- GaB3N3P in P3m1, (11-20) surface, 7.2 Å film: optPBE-vdW (remark: doubtful: it includes the strain energy of another functional's geometry) surface energy 0.04 J/m2
- TaWVC<sub>3</sub> in #156, (11-20) slab, 9.2 Å thin film: r2SCAN surface energy 2.81 J/m2
- Tl5BiSe4 in C2/m, (110) surface, 8.3 Å film: LDA (remark: doubtful: it includes the strain energy of another functional's geometry) surface energy 0.33 J/m2
- Al<sub>7</sub>Ag in #166, (11-20) slab, 7.2 Å thin film: HSE06 (remark: doubtful: it includes the strain energy of another functional's geometry) surface energy 0.98 J/m2
- Sr<sub>2</sub>NH in #166, (11-20) slab, 13.2 Å thin film: r2SCAN surface energy 0.98 J/m2
- AgPd<sub>2</sub>RhSc<sub>4</sub> in #166, (10-10) slab, 4.0 Å thin film: HSE06 (remark: doubtful: it includes the strain energy of another functional's geometry) surface energy 1.43 J/m2
- U<sub>2</sub>SbN<sub>2</sub> in #139, (100) slab, 7.6 Å thin film: PET-OMat-S (machine-learned potential) surface energy 1.21 J/m2
- CaSn2 in R-3m, (11-20) surface, 6.6 Å film: LDA (remark: doubtful: it includes the strain energy of another functional's geometry) surface energy 0.87 J/m2
- Zn<sub>4</sub>BeS<sub>5</sub> in #119, (100) slab, 3.7 Å thin film: mBEEF (remark: doubtful: it includes the strain energy of another functional's geometry) surface energy 0.34 J/m2
- Ga<sub>3</sub>RhSc<sub>4</sub> in #123, (110) slab, 9.3 Å thin film: PET-OMAD-S (machine-learned potential) surface energy 1.34 J/m2
- AlCo<sub>3</sub>Mn<sub>2</sub> in #65, (010) slab, 11.9 Å thin film: PET-OMat-S (machine-learned potential) surface energy 2.61 J/m2
- Cu<sub>4</sub>YAs<sub>2</sub> in #136, (100) slab, 7.3 Å thin film: rMS-RPBEl (remark: doubtful: it includes the strain energy of another functional's geometry) surface energy 1.00 J/m2
- MgScRhZn in F-43m, (110) surface, 4.5 Å film: LDA (remark: doubtful: it includes the strain energy of another functional's geometry) surface energy 1.52 J/m2
- Cd<sub>2</sub>Mg<sub>2</sub>S<sub>3</sub>Se in #8, (010) slab, 4.1 Å thin film: LDA (remark: doubtful: it includes the strain energy of another functional's geometry) surface energy 0.49 J/m2
- Rh<sub>5</sub>Nb in #65, (100) slab, 3.8 Å thin film: r2SCAN surface energy 2.73 J/m2
- AlPt<sub>2</sub>Hf<sub>2</sub>Sb in #122, (110) slab, 8.8 Å thin film: HISS+SOC (remark: doubtful: it includes the strain energy of another functional's geometry) surface energy 2.06 J/m2